Computed values

Crystal	Space group	Method	Remark	ΔHf [eV per atom]	experimental value
Al7PAs6	R3m	LDA	doubtful: it includes the strain energy of another functional's geometry	-0.5	-
monoclinic Mo2ReS5Te	Cm, monoclinic	r2SCAN+D3(BJ)	-	-0.7	-
tetragonal Ca6Cd3Ga2Mg	I4mm, tetragonal	PBEsol	-	-0.3	-
rhombohedral CdMgO4Zn2	R3m, rhombohedral	MACE-MPA-0 (machine-learned potential)	-	-1.7	-
triclinic Al2CdSe6Zn2	P1, triclinic	r2SCAN	-	-0.9	-
monoclinic diyttrium triselenide	C2/c, monoclinic	optB86b-vdW	doubtful: it includes the strain energy of another functional's geometry	-1.9	-
zinc blende gallium monoarsenide	F-43m, cubic	PBEsol	-	-0.3	formation enthalpy -17 kcal/mol, or -0.369 eV/atom (298 K)
tetragonal Al2CuSe4	P-42m, tetragonal	rev-vdW-DF2	doubtful: it includes the strain energy of another functional's geometry	-0.6	-
trigonal CdF6KY	P312, trigonal	r2SCAN+D3(BJ)-ATM+SOC	-	-3.4	-
Ti4MoCu3	P4/mmm	PBEsol	-	-0.1	-
SrCa2SSe2	Immm	PET-MAD-S 1.6 (machine-learned potential)	-	-2.4	-
cubic Cu7In	Fm-3m, cubic	PBEsol	-	0.0	-
rhombohedral CuSr	R-3m, rhombohedral	r2SCAN	-	-0.1	-
rhombohedral Pb3SSnTe3	R3m, rhombohedral	HSE06	-	-0.4	-
triclinic As2CdMgP2Sn2	P1, triclinic	HSE06	-	-0.3	-
orthorhombic Cu3Ni2Pt2Ru	Fmmm, orthorhombic	HSE06	-	0.1	-
tetragonal Mg2STe	I-42d, tetragonal	r2SCAN	-	-1.3	-
HfTiMnPd	P4mm	MS-PBEl	-	-0.5	-
Cu3SbS4	P-43m	HSE06	-	-0.3	Cu3SbS4 (I-42m): formation enthalpy -200 kJ/mol (298 K, EMF)
tetragonal KLiMgSe2	I-4m2, tetragonal	TM	-	-1.3	-
CdPb3SeTe3	R3m	SevenNet-l3i5 (machine-learned potential)	-	-0.4	-
tetragonal CHfNZr	I4_1md, tetragonal	BLYP	doubtful: it includes the strain energy of another functional's geometry	-1.5	-
monoclinic Ag2LiO6Pd3	P2/m, monoclinic	LDA	-	-0.9	-
trigonal CGeSn6	P3m1, trigonal	BEEF-vdW	-	0.5	-